Na$_{7}$Ag$_{5}$Sb$_{4}$O$_{16}$ in P2 / PBEsol+D3(BJ) (remark: doubtful: it includes the strain energy of another functional's geometry) / mixing energy relative to Ag$_{3}$SbO$_{4}$ and Na$_{3}$SbO$_{4}$ in the P4122 structure: -17.29 meV per atom